A manganese dopant on a magnesium site (Mn_Mg) in ordered Mg0.2Cd0.8S (space group R3m) was studied in r2SCAN+rVV10 with HSE06 band edges (remark: Its formation energy is below zero at every Fermi level, so either the crystal takes up this defect in bulk, or a competing phase that would limit it isn't listed), where its number of unpaired electrons (q = 0) equals 5.